{"formula": "SrMoO4(101)/TcP3(100) interface", "xc": "r2SCAN+rVV10", "work of separation [J/m²]": 0.35, "shortest distance across [Å]": 3.09, "interface dipole [eV]": -0.74}
{"formula": "Pm-3m ScPt(111) on P63/mmc InSe(0001)", "xc": "r2SCAN+rVV10", "remark": "this method failed a lab check: work of separation", "work of separation [J/m²]": 1.20}
{"formula": "monazite-type LaPO4(001) covered by Ag(111)", "xc": "r2SCAN+rVV10", "remark": "this method failed a lab check: a work of adhesion's change between two substrates", "work of separation [J/m²]": 0.58, "work of adhesion (at most twice the metal's surface energy) [J/m²]": 0.58, "contact angle [degrees]": 122}
{"formula": "NbRu(101)/cubic ZnS(110) interface", "xc": "r2SCAN+rVV10", "remark": "this method failed a lab check: work of separation", "work of separation [J/m²]": 2.03}